At the PBE0-D3(BJ)/SMD//B3LYP-D4 level, the breaking of the silicon-silicon bond in Si(SiH3)F2-SiH3 (a molecular model of silicon) by the HF2⁻ ion in water (2 additional explicit water molecules, 1 M etchant, associative mechanism) (remark: this method missed its lab check; in ωB97M-V/SMD it lies below a neighboring minimum, so is no barrier from that side) shows an activation free energy from the separated reactants to the first transition state (Si–F bond formation) at 25 °C of 27.4 kJ mol⁻¹ and a Gibbs free energy of the third transition state (Si–O bond formation with 3 H transfers) relative to the separated reactants at 25 °C of 57.8 kJ mol⁻¹.